Computed values

Formula  Space group  Method  Bare plasma frequency ωpl [eV]  vF,rms [×10⁵ m/s]  Figure of merit ρ0λ [×10⁻¹⁶ Ω m²]  Minimum plasma frequency [eV]  Maximum Drude plasma frequency [eV]  ρλ product along the best axis [×10⁻¹⁶ Ω m²]
Sc2RhCuIn4  Amm2  r2SCAN  3.52  4.86  20.5  2.57  4.36  13.7
HfZnAl  Imma  r2SCAN  3.20  3.62  18.8  2.97  3.33  16.9
Sr2CaPdPt6B2  R-3m  r2SCAN  2.79  5.35  35.8  2.35  3.52  24.2
PrMgSn  Pnma  r2SCAN  2.42  3.73  34.6  2.08  2.63  31.8
Zr4AlSi  P4/mcc  r2SCAN  3.36  3.44  16.0  3.09  3.84  13.1
ZrAs2  Pnma  r2SCAN  1.76  4.42  76.5  1.14  2.09  49.5
Fe3Pd4Pt  Pmma  r2SCAN  4.53  5.14  15.5  4.13  4.77  13.4
MoNiIr  P21/m  r2SCAN  4.23  3.52  10.5  3.69  4.91  8.31
La2NiPt3In2  P3m1  r2SCAN  4.31  5.61  16.1  3.04  4.81  13.3
SrCuP2  Cmcm  r2SCAN  5.55  9.40  15.9  1.22  7.62  8.96
Ni6B2As  Immm  r2SCAN  3.33  2.84  13.7  2.99  3.63  11.6
Y2ScIn2  P4/mbm  r2SCAN  1.86  2.24  34.2  1.53  2.39  20.0